Computed values

Task: estimate the ωB97X-D3(BJ) result for the vapor-phase ligand metathesis of RhH(CO)₄ with Al(CH₃)₃ giving Rh(CH₃)(CO)₄ and AlH(CH₃)₂.
Answer: distance between the Rh and H atoms of the reacting bond in the first reactant 1.58 Å, Mayer's bond order for the reacting rhodium-hydrogen bond in the first-listed reactant 0.78, Rh Hirshfeld charge (first reactant) 0.16 e, second reactant's reacting Al–C bond length 1.96 Å, Mayer bond order of the reacting Al-C bond in the second reactant 1.05 and Al Hirshfeld charge (reactant 2) 0.59 e

Q: What does ωB97X-D3(BJ) give for gaseous RhH(PF3)4⁺ (doublet, cation of: hydridotetrakis(trifluorophosphine)rhodium)?
A: The distance between the rhodium and hydrogen atoms is 1.585 Å, the min. Rh-P distance (centre to ligand) is 2.255 Å, the max. central atom-ligand distance d(Rh-P) is 2.303 Å, the smallest hydrogen–rhodium–phosphorus angle is 80 degrees, the largest H–Rh–P bond angle is 175 degrees and the smallest phosphorus–rhodium–phosphorus angle is 96 degrees.

Q: What does ωB97X-D3(BJ) give for gaseous RhH⁻ (doublet, anion of: rhodium monohydride)?
A: The distance between the rhodium and hydrogen atoms is 1.558 Å.